Calculated properties

- TmVO3 (space group Pnma), (121) surface, ending in 2 O over 2 O and O: r²SCAN+U surface energy 1.5 J m-2
- Pd3LaS4 (space group Pm-3n), (211) slab, half a plane of S termination above Pd: r2SCAN meta-GGA surface energy 0.8 J m-2